Calculated properties

With r2SCAN, we obtain for a neutral Zr vacancy (next to 3 C and 3 N) in Zr7C2N5 [P-1] (28-atom cell) a DOS near EF (about ±0.4 eV) of 0.218 states/eV per atom.